First-principles data

Within PBEsol on HSE06 geometries, the complex formed by Al-site Zn and Al-site Zn in alpha-Al2O3 (charge +1, spin 3/2, about C1 symmetry, nucleus: O with 3 Al at 1.88 to 2.01 Å and 1 Zn at 2.08 Å, 2.78 Å from the atom with the most spin) (remark: the ground state is unsure) is found to have an isotropic ¹⁷O hyperfine coupling a of -7.23 MHz, an axial ¹⁷O hyperfine coupling b (A∥ = a + 2b) of -13.3 MHz, a quadrupole coupling eQVzz/h of ¹⁷O of -4.02 MHz and a net spin on the atom (in its Voronoi cell) of 0.251 electrons.
Within HSE06 ΔSCF on r²SCAN+rVV10 geometries, a C atom (bonded to H, 2 C and Hf; one of 10 alike) of intact adsorbed HfCp2Cl2 on monoclinic HfO2(-111) hydroxylated to 2.3 bridged and 2.3 terminal OH groups/nm² (adsorbed at an areal density of 0.76/nm²) (remark: not checked against measurements) is found to have a core-level C 1s binding-energy shift (relative to C bonded to H, 2 C and Hf in gaseous HfCp2Cl2) of -0.91 eV.
polar orthorhombic (Pca21) HfO2 with Y on 6.25% of the cation sites and Nb on 6.25% of the cation sites ((001) film at +2% biaxial strain, one quasi-random Hf28Y2Nb2O64 cell, uniform polarization reversal with oxygen crossing the cation planes, through Pbcm) was studied in r²SCAN+rVV10, where its volume per cation site (at the transition state) equals 33.11 Å³ and its calculated band gap (at the transition state) equals 3.33 eV.
B-site Pb in zinc-blende BN (atoms exchanged with reservoirs of the pure elements) was studied in HSE (remark: not converged with the cell's size; not checked against measurements), where its formation energy with Fermi level at valence band top (charge 0) equals 16.55 eV.
Within harmonic transition-state theory on rev-vdW-DF2, the reaction Rh(CH2CHCH2)(CO)2* → Rh(CH2CCH2)(CO)2* + H* on Si-terminated MnP-type RhSi(011) (axes b < a < c) precovered with 12.6 H per nm² (simulation cell of 1.58 nm² in the surface plane) (remark: this method missed its lab check on clean surfaces' barriers; the layer rearranges into a higher form than its reference, and a lower one may exist; the barrier may be too low, as DFT didn't follow the whole path; may be too fast, as any rise to the separated fragments isn't counted) is found to have a log10 of the forward rate constant in s⁻¹ (200 °C) of -5.3, a log10 of the forward rate constant in s⁻¹ (300 °C) of -2.0, a log10 of the forward rate constant in s⁻¹ (400 °C) of 0.4 and a log10 of the reaction probability per collision from the gas (300 °C, if the layer doesn't block it) of -8.3.
Within HSE, Ga-site Pt in wurtzite GaN (charge -1, spin 1, about C3v symmetry, nucleus: N with 3 Ga at 1.90 to 1.91 Å and 1 Pt at 2.18 Å, 2.18 Å from the atom with the most spin, mean of 3 alike) is found to have an isotropic ¹⁴N hyperfine coupling a of 16.2 MHz, an axial ¹⁴N hyperfine coupling b (A∥ = a + 2b) of 4.17 MHz, a quadrupole coupling eQVzz/h of ¹⁴N of 0.59 MHz, a field-gradient asymmetry η of 0.07, a net spin on the atom (in its Voronoi cell) of 0.185 electrons and a net s spin on the atom (in its PAW sphere) of 0.013 electrons.
Within r²SCAN-D4//ωB97X-D3(BJ), the gas-phase dissociative ionization e⁻ + Mg(NH2)(NHtBu) → Mg(NHtBu) + NH2⁺ + 2 e⁻ (remark: not checked against measurements) is found to have a thermochemical threshold energy at 0 K of 14.44 eV.
Within RPBE ΔSCF on r²SCAN+rVV10 geometries, a C atom (in CO; bonded to O, and to 2 W of the surface) of the adsorbed product of the step Co(C5H5)(CO)* → Co(C5H5)* + CO* (earlier: CoCp(CO)2 dissociates at its bond to CO) on pristine tungsten (110) substrate (adsorbed at an areal density of 0.88/nm²) (remark: not checked against measurements; the product may have lower forms) is found to have a core-level C 1s binding-energy shift (relative to C bonded to O and Co in gaseous CoCp(CO)2, after adding the adsorbate-free surface's work function) of -2.93 eV.
Within rev-vdW-DF2, acac* + N2H4* → Hacac* + NH2NH* on Ir(100) (Hacac: acetylacetone (enol), acac: acetylacetonate) (remark: this method missed its lab check; the barrier may be too low, as DFT didn't follow the whole path) is found to have an activation barrier from the separately adsorbed reactants of 0.82 eV.
Within transition-state theory with Eckart tunneling on ωB97M-V//ωB97X-D3(BJ), the gas-phase ligand exchange WH2Cp2 + AlI3 → WHCp2I + AlHI2 (remark: not checked against measurements; the pair may be trapped as a complex) is found to have a log10 of the reaction probability per collision (100 °C, high-pressure limit) of -10.9, a log10 of the reaction probability per collision (200 °C, high-pressure limit) of -10.0, a log10 of the reaction probability per collision (300 °C, high-pressure limit) of -9.5 and a log10 of the reaction probability per collision (400 °C, high-pressure limit) of -9.0.
Within binary-encounter-Bethe (BEB) theory on G0W0 levels//ωB97X-D3(BJ), gaseous As(NH2)(OtBu)2 (name: aminobis(tert-butoxy)arsine) (remark: not checked against measurements) is found to have an electron-impact ionization rate coefficient (Maxwellian electrons, kT = 2 eV) of 7e-16 m³/s, an electron-impact ionization rate coefficient (Maxwellian electrons, kT = 3 eV) of 6e-15 m³/s, an electron-impact ionization rate coefficient (Maxwellian electrons, kT = 5 eV) of 4.1e-14 m³/s and an electron-impact ionization rate coefficient (Maxwellian electrons, kT = 10 eV) of 2.2e-13 m³/s.
OH⁻ attack in water that cleaves the Ge–O bond of Ge(OH)F2-OSiH3 (a molecular model of SiGe oxide) (3 added explicit waters, c(etchant) = 1 mol/L, associative path instead of the lowest path located) was studied in r²SCAN-D4/SMD//B3LYP-D4 (remark: this method missed its lab check), where its Gibbs energy barrier at 25 °C (largest rise from the reactants or any minimum reached first) equals 41.8 kJ/mol.